Simulation summary

With transition-state theory on RPBE with PBEsol's prefactor, we obtain for an isolated Cu adatom at an Ru-alloyed B-type step edge on Cu(111) (Ru in alternate edge sites) (remark: the same calculation in r2SCAN+rVV10 missed its lab check on barriers; the added element's arrangement is assumed; only a scale, as the barrier is under 3 kT) an adatom jump rate per path on the terrace at 25 °C of 2.9e+11 s⁻¹, an adatom jump rate per path on the terrace at 100 °C of 4.2e+11 s⁻¹, an adatom jump rate per path on the terrace at 250 °C of 6.4e+11 s⁻¹ and an adatom jump rate per path on the terrace at 400 °C of 8.2e+11 s⁻¹. With ωB97M-V/SMD//B3LYP-D4 with 12 explicit outer waters, we obtain for the aqueous species SbF5²⁻ (square pyramidal, singlet) a combined IAO charge of all outer-sphere H2O molecules of -0.44 e. With B2GP-PLYP-D3(BJ)//ωB97X-D3(BJ), we obtain for the gas-phase ion-pair formation e⁻ + Zr(NHMe)(OMe)3 → Zr(OMe)3⁺ + NHMe⁻ + e⁻ (remark: not checked against measurements) a thermochemical threshold at 0 K of 9.36 eV. Calculations on the etch step *IrBr2 + *Br → IrBr3(g) (the Ir is an adatom, and takes Br from the terrace) on Ir(111) with a terrace Br coverage of 3.9 nm⁻² (1.02 nm² surface cell) with r2SCAN+rVV10 (remark: not checked against measurements; the open-shell product is less sure) yield an overall reaction energy to the desorbed products of 4.97 eV and a ΔE_des of the gaseous product of 4.90 eV. With PBE0-D3(BJ), we obtain for gaseous WCl3(OH)3 a magnitude of the dipole moment of 0.43 D, a HOMO level of -8.64 eV, a calculated E_gap (HOMO-LUMO) of 4.29 eV, an E_ZPVE of 119.1 kJ mol⁻¹, a S⦵(298 K) of 428 J/(mol K) and a harmonic wavenumber of the strongest infrared band of 643 1/cm. Calculations on the gas-phase dissociation RuFCl3 → RuCl3 + F with ωB97M-V//ωB97X-D3(BJ) (remark: not checked against measurements; a ground state's spin is unsure) yield a bond dissociation energy at 0 K of 3.23 eV. With DFT (r2SCAN), we obtain for a Ga atom (with a share of the trapped electrons; neighbours O at 1.90, 1.96 and 2.08 Å; nearest metal Zn at 2.38 Å; 4.02 Å from the defect) at an O vacancy holding one H (charge -1; as H on metal; the missing O was bonded to 1 In, 2 Ga and 1 Zn; nearest metals Zn at 1.8 Å, In at 2.2 Å, Ga at 2.4 Å, Ga at 3.1 Å and Zn at 3.4 Å) in amorphous InGaZnO_x (In/Ga/Zn molar ratio 1/2/1) (remark: such values missed their lab check; a learned potential made the glass; it may ionize in a larger cell; metals trap two of the electrons, and in HSE06 such forms are almost never as stable as charge +1) a ⁷¹Ga quadrupolar coupling constant C_Q of -32.0 MHz and an electric field gradient asymmetry parameter of 0.46. With r2SCAN+rVV10, we obtain for 4H-SiC(0001), with one H on each top Si atom, after adsorbing 4.1 H per nm² (0.98 nm² surface cell) (remark: a rebuilt layer, which a real surface needn't reach; on the hexagonally stacked one of this polytype's two terraces) a mean Bader charge before the modification, lifted surface C bonded to 2 H of the added atoms of -2.89 e, a mean Bader charge on the modified surface, lifted C bonded to 2 added H of -0.75 e, a mean bond length before surface treatment for the retained back bonds to silicon of a lifted surface carbon atom binding 2 added H of 1.879 Å and a mean intact C–Si back-bond length after modification for a raised surface C atom bound to 2 added H of 1.875 Å. With transition-state theory on rev-vdW-DF2//r2SCAN+rVV10, we obtain for the reaction O-H* + Ru(dmbd)(CO)3 → O-Ru(CO)3(dmbd·H)* (Ru(dmbd)(CO)3 = tricarbonyl(2,3-dimethylbutadiene)ruthenium) on β-Si3N4(0001) surface terminated with 6.0 OH nm⁻² and 6.0 NH nm⁻² (lateral cell area 1.50 nm², under 10 Pa of gas) (remark: this method missed its lab check on sticking probabilities; the saddle may be that of another motion; the slab has a lower form) an Arrhenius activation energy of the reaction from the adsorbed state at 250 °C of 1.18 eV, a base-10 logarithm of the unimolecular rate constant from the adsorbed state in s⁻¹ at 250 °C of 1.2, a log10 of the rate constant of the reverse reaction in s⁻¹ at 250 °C of 4.6 and a lg(rf / s⁻¹) per site, reverse reaction excluded, T = 250 °C of -8.8. Calculations on aqueous [SnF2(H2O)4]²⁺ (octahedral, singlet) with ωB97M-V/SMD//B3LYP-D4 with no outer waters yield a HOMO energy of -13.548 eV, a LUMO energy (may be a diffuse state) of -0.611 eV, a continuum-model energy of solvation of -999.4 kJ mol⁻¹ and a magnitude of the dipole moment with the center of mass as origin of 3.11 D. With CCSD(T)//ωB97X-D3(BJ), we obtain for the gas-phase dissociative electron attachment e⁻ + allyl → CH2CHCH⁻ + H (parent molecule: allyl radical) (remark: not checked against measurements) a thermochemical threshold at 0 K of 3.81 eV. With ωB97M-V/C-PCM//B3LYP-D4, we obtain for the reaction of HCl with SiF2(OSiH3)2 in water to give SiF2Cl(OSiH3) and SiH3(OH) (undissociated solutes at 1 mol L⁻¹ in pure water, no explicit solvent molecules) (remark: checked against only a few measurements) a ΔrG(25 °C) of 36.3 kJ mol⁻¹.